Simulation summary

At the r²SCAN level, HfNiPtIn (F4̄3m) shows a mean atomic volume of 16.6 Å³ per atom.

According to r2SCAN+U, SrU(BO₃)₂ (R3̄) has an energy above the ground-state hull of 42 meV/atom and a volumetric mass density of 5.47 g/cm3.